ScInN2 (#123) by GGA-PBE → electron effective mass 0.11 electron masses
CrFeBr6, sheet, biaxial strain ε∥ = +0.8% by revPBE (remark: not the ground state) → computed band gap 0.38 eV